First-principles data

Formula	Case	Theory	Remark	Result
hydrogenated amorphous silicon carbon nitride (SiCN:H) with 39 at.% H (model composition Si$_{36}$N$_{22}$C$_{28}$H$_{54}$)	reaction Si-N + H2S → Si-SH + H-N of one molecule with one Si-N bond, one Si–N bond (1.71 Å, chosen for a low saddle-point energy), Si under attack 4-fold coordinated by N, leaving N shared by 1 H and 2 Si at 112° and 127° to the bond	r2SCAN+rVV10	the glass is a bond-switching model; the attacked bond doesn't fully break; the product is barely a minimum	zero-point correction to the reaction energy (from the free gas and the empty glass) 0.18 eV
gas-phase dissociation Ir(MeCp)(C2H4)2 → Ir(C2H4)2 + MeCp	-	PBE0-D3(BJ)//ωB97X-D3(BJ)	not checked against measurements	bond dissociation energy at 0 K 3.73 eV
isolated neutral Ca–Kr atom pair	most stable electronic state found	scalar-relativistic r2SCAN	-	highest occupied orbital energy (1.2 Å apart) -3.27 eV; highest occupied orbital energy (1.3 Å apart) -3.46 eV; highest occupied orbital energy (1.4 Å apart) -3.31 eV; highest occupied orbital energy (1.5 Å apart) -3.19 eV; highest occupied orbital energy (1.6 Å apart) -3.14 eV; highest occupied orbital energy (1.8 Å apart) -3.13 eV
amorphous phase of ZrO$_2$	one N2 molecule, guest in the most stable position of one cell, its centre 2.21 Å from the nearest atom of the empty glass, nearest guest–host pair N–O at 2.24 Å	r2SCAN+rVV10	not checked against measurements; a learned potential made the glass; for the intact gas, which may also react with the glass	solution energy (from the free gas, negative if bound) 1.06 eV; zero-point correction to the solution energy 0.08 eV